Simulation summary

Crystal & Space group & Case & Theory & Remark & Surface formation energy [J/m2] \\
\hline
CoCu4Al5 & C2/m & (100) surface, 15.0 Å film & SevenNet-0 (machine-learned potential) & - & 1.31 \\
YSc2N3 & P4/nmm & (100) surface, 8.2 Å film & MACE-MPA-0 (machine-learned potential) & - & 2.20 \\
ScHfIrPd & F$\bar{4}$3m, cubic & (1 1 0) facet, 11.5 Å thin film & r2SCAN+SOC & doubtful: it includes the strain energy of another functional's geometry & 1.51 \\
TaCo$_{4}$Al$_{5}$ & P4/mmm, tetragonal & (1 0 1) facet, 11.1 Å thin film & LDA & doubtful: it includes the strain energy of another functional's geometry & 3.08 \\
Ni3Sn & Pmmn & (001) surface, 9.0 Å film & r2SCAN & - & 1.44 \\
NiAu$_{4}$Zn$_{3}$ & P4/mmm, tetragonal & (1 1 0) facet, 11.1 Å thin film & PET-OMat-S (machine-learned potential) & - & 0.80 \\
IrSi & P2$_{1}$/c, monoclinic & (0 1 0) facet, 20.5 Å thin film & PBEsol & - & 2.27 \\
ordered Hg$_{0.2}$Zn$_{0.8}$S$_{0.6}$Te$_{0.4}$ & R3m, rhombohedral & (11$\bar{2}$0) facet, 6.1 Å thin film & HSE06 & doubtful: it includes the strain energy of another functional's geometry & 0.24 \\
Ta$_{2}$Cr & I4/mmm, tetragonal & (0 0 1) facet, 19.3 Å thin film & PBEsol & - & 2.80 \\
NiAu$_{4}$ & I4/m, tetragonal & (1 1 0) facet, 13.4 Å thin film & AM05 & - & 1.56 \\
Co$_{3}$AgCu$_{2}$ & P3m1, trigonal & (11$\bar{2}$0) facet, 7.7 Å thin film & PBEsol & - & 1.86 \\
Y$_{6}$PSe$_{3}$S$_{2}$ & C2/m, monoclinic & (0 1 0) facet, 17.7 Å thin film & BEEF-vdW & doubtful: it includes the strain energy of another functional's geometry & 0.97 \\
Ni2AuIn2 & P4/mbm & (100) surface, 3.4 Å film & r2SCAN & - & 1.34 \\
AcBr$_{2}$I & Cmcm, orthorhombic & (0 0 1) facet, 9.5 Å thin film & r2SCAN & - & 0.17 \\
Ni$_{5}$O$_{8}$ & C2/m, monoclinic & (1 0 0) facet, 9.0 Å thin film & PET-OMat-S (machine-learned potential) & not the ground state & 0.78 \\
CoCu & R$\bar{3}$m, rhombohedral & (10$\bar{1}$1) facet, 6.4 Å thin film & HSE06 & doubtful: it includes the strain energy of another functional's geometry & 1.66 \\